Calculated properties

compound  space group  system  functional  remark  result
rhombohedral Zr2TiS3Se3  #146  -  r²SCAN  -  theoretical band gap 0.5 eV
tetragonal barium squarate  #141  -  HSE  -  density ρ 2.678 g cm⁻³; mean NN distance 1.407 Å; a-axis lattice constant 7.634 Å; unit cell dimension c 10.61 Å; mean bond length between the Ba site and its 4 nearest neighbours 2.705 Å
orthorhombic Rb3SbO4  #44  -  PBEsol+D3  doubtful: it includes the strain energy of another functional's geometry  formation energy from the elements -1.6 eV/atom
monoclinic Ca2N2S  #15  at 4 GPa  DFT-LDA  -  density of states N(E) averaged over approximately EF ± 0.2 eV 0.498 states/eV per atom
cubic SrCu  #221  -  GGA-PBEsol  -  density of states N(E) averaged over approximately EF ± 0.2 eV 0.787 states/eV per atom; ⟨vF⟩ 5.859 10⁵ m/s; G_Hill 18.80 GPa; Hill-averaged Young's modulus 47.59 GPa; E − E(P63/mmc) 168.0 meV per atom; νH 0.266
rhombohedral Pb2Sn2CdS5  #160  on the lattice of Pb2Sn2ZnS5  GGA-PBEsol  -  mean NN distance 2.807 Å; mean bond length between the Cd site and its 6 nearest neighbours 2.715 Å
trigonal Sn2TiS3Te3  #156  -  rev-vdW-DF2  -  formation energy from the elements -0.5 eV/atom
monoclinic Li2GeTe3  #9  -  AK13  -  effective mass of electrons 0.63 m_e
monoclinic C4O2Se4  #14  +0.75% biaxial strain in the (010) plane  HSE06+D3  -  effective mass of electrons 2.34 m_e
TaNbPd4  Cmmm  +2% biaxial strain in the (001) plane  r2SCAN+SOC  -  density of states N(E) averaged over approximately EF ± 0.2 eV 0.546 states/eV per atom
CsSrBi  P4/nmm  at 3 GPa  mBJ  -  effective mass of electrons 0.25 m_e
tetragonal La2CoNiCu2Si4  #99  +3% biaxial strain in the (110) plane  GGA-PBEsol  doubtful  density of states N(E) averaged over approximately EF ± 0.2 eV 0.561 states/eV per atom
orthorhombic TiCoPtCu  #47  at 6 GPa  HSE12s  -  theoretical band gap 0.0 eV
C12H14Ru  P212121  at 1.5 GPa  HSE06+D3(BJ)  -  lowest optical phonon frequency at Γ (imaginary shown as negative) 38.09 cm⁻¹
PtSnSe3  C2/m  -  r²SCAN  -  hole effective mass (harmonic mean over directions) 0.893 m_e
orthorhombic Ba2SrY3Ag3In3  #44  -  GGA-PBEsol  -  density of states N(E) averaged over approximately EF ± 0.4 eV 0.721 states/eV per atom